## Sn5S3Se7 (Cm)
PET-OMAD-S+D3(BJ) (machine-learned potential) results
G_VRH: 21.64 GPa
Young's modulus (Voigt–Reuss–Hill average): 55.62 GPa
isotropic Poisson ratio (VRH): 0.285

## BaCaTi2O6 (P4/mmm)
rev-vdW-DF2 results
remark: doubtful
directionally averaged hole effective mass (harmonic mean): 1.126 m0

## ZrTi3O8 (Cmmm), +4.5% shear deformation between [100] and [010]
LDA results
lowest ω_opt(Γ) (< 0 if imaginary): -64.99 1/cm

## In2GaP3 (I-4m2), biaxial ε∥ = -3%, (110) plane
PBEsol results
lowest ω_opt(Γ) (< 0 if imaginary): 58.22 1/cm

## Co4Ge7Si (C2), -1.5% uniaxial deformation along [100]
PBE results
D(E) averaged from about 0.4 eV below to about 0.4 eV above EF: 0.425 states/eV per atom
ΔE vs. the undeformed cell: 2.054 meV/atom
tension-positive uniaxial stress: -2.647 GPa

## CuPTe2 (R-3m)
PBEsol results
cell volume per atom: 21 Å³/atom

## chalcopyrite copper aluminium disulphide
PBE results
cell length a: 5.348 Å
unit cell dimension c: 10.57 Å
ρ: 3.397 g/cc
⟨dNN⟩: 2.296 Å
minimum first-shell coordination distance d_min of Al: 2.284 Å
maximum first-shell bond length around aluminum: 2.284 Å
experiment: a = 5.323, c = 10.44 Å (chalcopyrite, 298 K), density 3.45 g/cm³

## SrSbO3 (Pm-3m)
PBEsol results
ΔEf: -2.0 eV/atom

## LiAsSe2 (R-3m)
PBE results
elastic stiffness coefficient c33: 66.94 GPa
elastic stiffness coefficient c44: 23.51 GPa
isotropic Poisson ratio (VRH): 0.225
longitudinal wave velocity of the polycrystalline aggregate: 4.205 km s⁻¹
vt (polycrystal): 2.506 km s⁻¹
elastic-constant Debye temperature TD: 299.1 K

## CuSn4As3 (P-6m2)
PET-OMAD-S (machine-learned potential) results
elastic stiffness coefficient c11: 60.29 GPa
elastic stiffness coefficient c12: 105.1 GPa
elastic stiffness coefficient c13: 34.09 GPa
elastic stiffness coefficient c33: 93.01 GPa
elastic stiffness coefficient c44: 8.52 GPa

## LaBiAl2O6 (I-42m)
PBEsol results
remark: doubtful: it includes the strain energy of another functional's geometry
ΔEf: -2.8 eV/atom

## InAl5N3P3 (P3m1)
PBE results
calculated bandgap energy: 0.0 eV

## Li2GdIn (Fm-3m)
PBEsol results
calculated bandgap energy: 0.0 eV

## InScO3 (R3c)
PBE results
electron effective mass m*: 0.40 m0

## SnGeTi2O8 (P3), external pressure of 3 GPa
PBEsol results
directionally averaged hole effective mass (harmonic mean): 3.075 m0

## InAl3PAs3 (Pm), -0.8% uniaxial deformation along [001]
GFN1-xTB (tight binding) results
ΔE vs. the undeformed cell: 0.214 meV/atom
tension-positive uniaxial stress: -0.409 GPa

## La2GaInO6 (P4/mmm)
PBE results
cell volume per atom: 13 Å³/atom

## Bi2Te3-type indium sesquitelluride (R-3m), biaxial ε∥ = +1.2%, (0001) plane
r²SCAN+D3(BJ) results
D(E) averaged from about 0.2 eV below to about 0.2 eV above EF: 0.227 states/eV per atom

## Ca2ZrTiO6 (P4/mmm)
PBEsol results
ρ: 4.163 g/cc
⟨dNN⟩: 2.120 Å
cell length a: 5.606 Å
unit cell dimension c: 4.001 Å
mean Ca-site bond distance (CN = 12): 2.812 Å

## L10 manganese aluminum
PBEsol results
net magnetic moment μ: 1.2 μB per atom

## MoPI (P-6m2), external pressure of 3 GPa
PBE+D3(BJ) results
D(E) averaged from about 0.2 eV below to about 0.2 eV above EF: 0.625 states/eV per atom

## Al6PAs5 (Pm), biaxial ε∥ = -3%, (001) plane
PBE results
electron effective mass m*: 0.30 m0

## W2MoO9 (P-3m1), biaxial ε∥ = +2.4%, (11-20) plane
HSE06@PBE results
calculated direct band gap: 2.148 eV

## CaCdSi2O6 (C2/c), using the CaZnSi2O6 cell parameters
LDA results
lowest ω_opt(Γ) (< 0 if imaginary): 49.74 1/cm
mean electronic dielectric constant ε∞: 3.346
n∞ (orientational average): 1.829

## PtNiGe2 (Pmc21), biaxial ε∥ = -1.2%, (001) plane
PBE results
cell volume per atom: 15 Å³/atom

## bcc strontium, biaxial ε∥ = -0.8%, (001) plane
PET-MAD-S 1.6 (machine-learned potential) results
ΔE vs. the undeformed cell: 0.089 meV/atom
mean in-plane stress σ∥ (positive = tensile): -0.020 GPa

## TiRuNiAl (P4mm)
LAK results
remark: doubtful
average Fermi velocity: 4.304 10⁵ m/s

## Ti2NbVSi4 (Pmmm)
PET-OMAD-S (machine-learned potential) results
G_VRH: 50.18 GPa
Young's modulus (Voigt–Reuss–Hill average): 135.5 GPa
isotropic Poisson ratio (VRH): 0.350
longitudinal wave velocity of the polycrystalline aggregate: 6.498 km s⁻¹
vt (polycrystal): 3.120 km s⁻¹
elastic-constant Debye temperature TD: 431.6 K

## BaCrO2 (P4/mmm), biaxial ε∥ = -3%, (001) plane
PBEsol results
calculated bandgap energy: 0.0 eV

## HfVSi2 (Pmn21)
rSCAN results
D(E) averaged from about 0.2 eV below to about 0.2 eV above EF: 0.562 states/eV per atom

## WMoAl4 (F222)
EAM (force field) results
remark: doubtful: it relaxed to a cell whose proportions differ from the given one's by over 8%
incompressibility: 139 GPa

## hexagonal InGaO3 (P63/mmc)
LDA results
remark: without LO-TO splitting
top zone-centre optical mode: 673 1/cm